DFT results

1. Ni4B3 (C2/c), interstitial silicon (Si_i): r2SCAN meta-GGA total magnetic moment of the cell with one extra Si atom relative to the pristine cell 0.00 Bohr magnetons
2. zinc-blende indium phosphide, interstitial silicon (Si_i): r2SCAN+rVV10 total magnetic moment of the cell with one extra Si atom relative to the pristine cell 0.00 Bohr magnetons
3. ZnTi6N4 (Cmcm), interstitial Si: r2SCAN meta-GGA total magnetic moment of the cell with one extra Si atom relative to the pristine cell 0.00 Bohr magnetons
4. yttrium tetraboride (P4/mbm), interstitial silicon (Si_i): r2SCAN meta-GGA total magnetic moment of the cell with one extra Si atom relative to the pristine cell 0.00 Bohr magnetons
5. CoAl4 (Cmmm), interstitial Si: r2SCAN meta-GGA total magnetic moment of the cell with one extra Si atom relative to the pristine cell 0.00 Bohr magnetons